| Crystal | Case | Theory | Remark | Thermodynamic charge-state transition energy (+2/+1) from the valence band top of In0.5Ga0.5As [eV] |
|---|---|---|---|---|
| Ga on As's site near the interface of Al2O3 on cation-terminated In0.5Ga0.5As(001) | 2.6 Å into the In0.5Ga0.5As from interface 1, the upper cation-terminated (001) face of In0.5Ga0.5As against Al2O3, at a site bonded to 2 Ga + 2 In | TASK | one site in one model; a metastable level in HSE06; includes a wider rearrangement of the stack; not converged with the cell's size; its depth differs with its charge; the same calculation in HSE06 missed its lab check | 0.48 |